{"compound": "F segregating to the (21-31) twin boundary of hexagonal close-packed Ru", "system": "one solute atom per 0.93 nm²", "method": "r²SCAN", "remark": "not checked against measurements; the host has moments that may be an artifact", "solute segregation energy at the fracture surface, lowest-energy site of both surfaces, relative to a substitutional site in bulk Ru (negative means attraction to the surface) [eV]": -5.63}